Crystal; Case; Functional; Remark; Energy of the highest occupied electronic state in the slab's upper half, with the vacuum level at zero [eV]; CBM of the slab's upper half vs. vacuum [eV]
initially bare GaN(10-10), after adsorbing 8.1 Cl per nm²; 0.99 nm² cell; HSE06//r2SCAN+rVV10; a rebuilt layer, which a real surface needn't reach; -7.79; -4.26